Computed values

crystal, symmetry, system, functional, remark, calculated band gap [eV], experiment
GeSeS, "Pmmn, No. 59", -, HSE06 with spin-orbit coupling, -, 1.0, -
Ca2InO4H3, "R3m, No. 160", -, HSE06, -, 1.5, -
Sr10As6O26, "P-3, No. 147", -, r²SCAN, -, 3.1, -
ErCl3, "Fddd, No. 70", -, r2SCAN+rVV10, 4f levels left out, 5.2, -
MgCu2-type V2Zr, -, NM calculation, r²SCAN, -, 0.0, "V2Zr (Fd-3m): band gap 0 eV (a metal, no gap)"
IrGaSi6, R-3m, -, HSE06, -, 0.0, -
Cu6HfWTe8, F-43m, -, HSE06, -, 1.3, -
CrAl2O6, "P4_2/mnm, No. 136", NM calculation, r²SCAN, -, 0.0, -
FeF4, I41md, -, HSE06, -, 3.7, -
kawazulite (Bi2Te2Se), -, -, HSE06, -, 0.7, band gap 0.3 eV
TaOCl3, P63/m, -, HSE06, -, 4.4, -
ReOs2GaGe4, P-4n2, -, r²SCAN, -, 1.1, -